Simulation summary

We ran r2SCAN on the 119Sn Mössbauer parameters of Tl$_2$SrSnO$_6$ (R3, #146) and found that its isomer shift against CaSnO3 or SnO2 (Sn) is 0.22 mm/s, its quadrupole splitting (Sn) is -0.08 mm/s, its field gradient Vzz (Sn) is 1.01 ×10²¹ V/m² and its field gradient's asymmetry (Sn) is 0.00.
We ran r2SCAN on the 119Sn Mössbauer parameters of Y$_6$SnS$_5$ (C2/m, #12) and found that its isomer shift against CaSnO3 or SnO2 (Sn) is 1.90 mm/s and its quadrupole splitting (Sn) is -0.07 mm/s.
When the 119Sn Mössbauer parameters of CdSnSbAs (Cc, #9) is calculated with r²SCAN+rVV10, the isomer shift against CaSnO3 or SnO2 (Sn) is 1.90 mm/s, the quadrupole splitting (Sn) is 0.09 mm/s, the field gradient Vzz (Sn) is -0.98 ×10²¹ V/m² and the field gradient's asymmetry (Sn) is 0.84.
When the 119Sn Mössbauer spectrum of Ca8PdSn2 (C2/m) is calculated with r2SCAN, the isomer shift against CaSnO3 or SnO2 (Sn) is 1.83 mm/s, the quadrupole splitting (Sn) is -0.49 mm/s, the field gradient Vzz (Sn) is 5.21 ×10²¹ V/m² and the field gradient's asymmetry (Sn) is 0.89.
We ran r2SCAN on the 119Sn Mössbauer spectrum of Mg3Pd4Sn2 (P-3m1) and found that its isomer shift against CaSnO3 or SnO2 (Sn) is 1.56 mm/s, its quadrupole splitting (Sn) is -0.21 mm/s, its field gradient Vzz (Sn) is 2.50 ×10²¹ V/m² and its field gradient's asymmetry (Sn) is 0.00.
When the 119Sn Mössbauer parameters of ordered Sn$_{0.75}$Ge$_{0.25}$Te (R3m, #160) is calculated with r²SCAN+rVV10, the isomer shift against CaSnO3 or SnO2 (Sn) is 3.46 mm/s, the quadrupole splitting (Sn) is 0.08 mm/s, the field gradient Vzz (Sn) is -0.96 ×10²¹ V/m² and the field gradient's asymmetry (Sn) is 0.42.
We ran r2SCAN on the 119Sn Mössbauer parameters of Pd$_3$Sn$_2$P (Cmc2$_1$, #36) and found that its isomer shift against CaSnO3 or SnO2 (Sn) is 2.22 mm/s, its quadrupole splitting (Sn) is -1.62 mm/s, its field gradient Vzz (Sn) is 17.6 ×10²¹ V/m² and its field gradient's asymmetry (Sn) is 0.83.
When the 119Sn Mössbauer parameters of Y$_{10}$Sn$_3$Te$_3$ (P$\bar{6}$2m, #189) is calculated with r2SCAN, the isomer shift against CaSnO3 or SnO2 (Sn) is 1.75 mm/s, the quadrupole splitting (Sn) is -0.66 mm/s, the field gradient Vzz (Sn) is 7.88 ×10²¹ V/m² and the field gradient's asymmetry (Sn) is 0.32.